The etch step (*C)2(*CF)CF + H(g) → (*C)2CHF + *CF• (H• breaking the C-C dimer bond) on 2×1 dimer-reconstructed diamond(100) surface, one F per dimer atom (1.01 nm² surface cell) was studied in r2SCAN+rVV10, where its r(C-H) at the TS, bond formed equals 1.42 Å, its r‡(C-C), bond cleaved in the reaction equals 1.75 Å and its lower bound on the barrier's imaginary frequency along the reaction coordinate at the transition state equals 1077 cm^-1.